First-principles data

| Crystal | Case | Method | Remark | Result |
|---|---|---|---|---|
| Ta substituting for one Si atom at a depth of 2.5 Å in Si-terminated tetragonal MoSi2(112) | - | rev-vdW-DF2 | this method missed its lab check on pure metals | E_sub (Ta replacing Si, solid Ta and Si as references) 1.22 eV; segregation energy E_seg with respect to the same type of site at a depth of 4.4 Å (negative if this site is favoured) -0.35 eV |
| B substituting for one Rh atom 4.5 Å beneath the stepped Rh(211) surface | off-site relaxation of B | rev-vdW-DF2 | this method missed its lab check on pure metals | substitution energy E_sub with BH3 gas minus 3/2 H2 as the B reservoir and solid Rh as the Rh reservoir 0.15 eV |